MgPdAg (space group Cm) | r²SCAN | absorptive part of the interband relative permittivity at 3 eV 7.1 | absorptive part of the interband relative permittivity at 5 eV 3.9